Simulation summary

crystal; space group; functional; mean electron effective mass [electron masses]
Ag2GeO3; Cc; r2SCAN; 0.43